Simulation summary

reaction Ir(CH$_2$CHCH$_2$)$_2$* + O* → Ir(CH$_2$CHCH$_2$)* + CH$_2$CH(CH$_2$)O* on the Ir(211) surface
functional: harmonic transition-state theory on rev-vdW-DF2
remark: this method missed its lab check on barriers; only an estimate, as no saddle converged
log10 of the forward rate constant in s⁻¹ (200 °C, per site at unit coverages): -14.0
log10 of the forward rate constant in s⁻¹ (300 °C, per site at unit coverages): -9.1
log10 of the forward rate constant in s⁻¹ (400 °C, per site at unit coverages): -5.7
log10 of the backward rate constant in s⁻¹ (300 °C, per site at unit coverages): -1.3

reaction NH$_3$* + F* → NH$_2$* + HF* on the Rh(111) surface
functional: harmonic transition-state theory on r2SCAN+rVV10//rev-vdW-DF2
remark: the same calculation in rev-vdW-DF2 missed its lab check on barriers; a lower minimum lies just before the saddle; the slab's lower magnetic state isn't used
log10 of the forward rate constant in s⁻¹ (200 °C, per site at unit coverages): 4.9
log10 of the forward rate constant in s⁻¹ (300 °C, per site at unit coverages): 6.2
log10 of the forward rate constant in s⁻¹ (400 °C, per site at unit coverages): 7.1

reaction cyclo[C(CH3)CH2CH2CHCH]* → MeCpH* + H* on Si-terminated PtSi(011) (axes b < a < c), MeCpH: 1-methylcyclopentadiene
functional: harmonic transition-state theory on optB88-vdW//rev-vdW-DF2
remark: the same calculation in rev-vdW-DF2 missed its lab check on barriers
log10 of the forward rate constant in s⁻¹ (200 °C): 5.4
log10 of the forward rate constant in s⁻¹ (300 °C): 6.9
log10 of the forward rate constant in s⁻¹ (400 °C): 8.0
log10 of the backward rate constant in s⁻¹ (300 °C, per site at unit coverages): 2.0

surface reaction cyclo[C(CHC)CH(O)CCHCHCH](ads) → cyclo[C(CHC)CCHCHCCH(O)](ads) + H(ads) on Ru(10$\bar{1}$5)
functional: harmonic transition-state theory on RPBE//rev-vdW-DF2
log10 of the forward rate constant in s⁻¹ (200 °C): 6.4
log10 of the forward rate constant in s⁻¹ (300 °C): 7.6
log10 of the forward rate constant in s⁻¹ (400 °C): 8.4
log10 of the backward rate constant in s⁻¹ (300 °C, per site at unit coverages): 7.4